Computed values

GGA-PBEsol gives a CuAlSTe(010) slab in Cc, No. 9 (15.9 Å thin film) a conduction band minimum below the vacuum level of 4.37 eV.